Within DFT-r2SCAN, cubic HfO2 (space group Fm-3m, no. 225) is found to have a relative energy E_rel (reference: Pca21 structure) of 60.56 meV/atom.